Rb2U(PO4)2 [P-3] | r2SCAN+U | volume magnetization μ0M 0.097 T
K2BaThS4 [P2/m, monoclinic] | r2SCAN+rVV10 | effective mass of electrons 0.80 m0
VPtSi [P63/mmc, hexagonal] | r²SCAN | theoretical Eg 0.00 eV
SrMgPtAg [R3m, rhombohedral] | r²SCAN | CIE 1976 lightness 80 | a* (CIELAB colour) 0.00 | CIE 1976 b* coordinate 14 | metric chroma C*ab 14
RbAuNpS3 [Cmcm, orthorhombic] | r2SCAN+rVV10 shifted to the HSE06 gap | RI at 589 nm (along a) 3.07 | refractive index along the b axis at 589 nm 2.40 | nc(589 nm) 3.32
TiZn4 [Imma, orthorhombic] | r²SCAN | width of the hyperbolic region 0.00 eV | average interband contribution to Im(ε) in the 800–2500 nm range 33
MgZn2MnS4 [I-42m] | r²SCAN | Pugh's ratio B/G 2.69 | longitudinal acoustic velocity 5.54 km s⁻¹ | shear-wave speed cs 2.76 km s⁻¹ | average speed of sound 3.10 km s⁻¹ | θ_Debye 335 K | minimum lattice contribution to the thermal conductivity 0.81 W/(m K)
Mn3O4F2 [Cm, monoclinic] | r2SCAN+U | Bader volume averaged over Mn sites 7.5 Å³ | Bader volume averaged over O sites 12.1 Å³ | Bader volume averaged over F sites 11.5 Å³
TiNbO4 [P21/c, monoclinic] | r2SCAN+U | mean Ti spin magnetic moment including the spin polarization it induces 1 Bohr magnetons
Sc3RuGa3Si2 [P-62m, hexagonal] | r²SCAN | formation energy per atom -0.74 eV/atom
C12H14CdI2N2 [C2/c, monoclinic] | r2SCAN+rVV10 | ⟨q_Bader⟩(N) -1.20 e | ⟨q_Bader⟩(H) 0.16 e | ⟨q_Bader⟩(Cd) 1.00 e | ⟨q_Bader⟩(C) 0.02 e | ⟨q_Bader⟩(I) -0.58 e
ZrTi2C2 [R-3m, rhombohedral] | r²SCAN | formation energy per atom -0.80 eV/atom
Cu2MgSiSeS3 [Cm, monoclinic] | r²SCAN | rate of change of the band gap with pressure 66.5 meV/GPa | theoretical bandgap volume deformation potential αV -5.12 eV | theoretical hydrostatic deformation potential of the lowest direct gap (dE/d ln V) -5.12 eV | K 77.0 GPa
Mn2Ti3S8 [C2/m, monoclinic] | r²SCAN | largest sphere-integrated spin magnetisation 4.06 Bohr magnetons
K6OBr4 [R-3c, rhombohedral] | r2SCAN+rVV10 | effective mass of electrons in the (001) plane 0.41 m0 | electron effective mass along c 0.42 m0
C18H16ClNO [P21, monoclinic] | r2SCAN+rVV10 | atomic volume 9.6 Å³/atom
Zr5Al [Cmmm, orthorhombic] | r²SCAN | optical reflectivity R at 450 nm 55 % | optical reflectivity R at 550 nm 57 % | optical reflectivity R at 633 nm 60 % | optical reflectivity R at 650 nm 61 %
K2SeBr2Cl4 [I4/mmm, tetragonal] | r2SCAN+rVV10 | energy above hull (E_hull) 7 meV/atom | E_coh per atom 2.66 eV/atom | ρ_calc 3.07 g/cc
RbFe(SO4)2 [P-3, trigonal] | r2SCAN + SOC | MAE per unit volume 0.058 MJ/m³ | magnetocrystalline energy 0.062 meV per magnetic atom
FrTl4F5 [C2/m, monoclinic] | r²SCAN | valence-band separation Ev1 − Ev2 0.16 eV
Ba3In2Ga4 [P3m1, trigonal] | r²SCAN | PDOS(EF) of barium 5d orbitals per eV per atom of Ba 0.41 | PDOS(EF) of indium 5s orbitals per eV per atom of In 0.010 | PDOS(EF) of indium 5p orbitals per eV per atom of In 0.40 | PDOS(EF) of gallium 4s orbitals per eV per atom of Ga 0.011 | PDOS(EF) of gallium 4p orbitals per eV per atom of Ga 0.33
Na4PuHf3S8 [R-3m, rhombohedral] | r²SCAN | N(EF) including spin-orbit coupling 0.29 per eV per atom
CsLi2CeBr6 [R-3, rhombohedral] | r2SCAN+U | atomic volume 38.2 Å³/atom
Ca3CoN3 [P63/m, hexagonal] | r²SCAN | electron DOS effective mass 13 m0 | conduction band effective density of states Nc at 300 K 1.1e+21 cm^-3 | energy offset of the next same-spin conduction band 0.00 eV | mh* 11 m0 | mh* (DOS) 12 m0 | valence band effective density of states Nv at 300 K 1e+21 cm^-3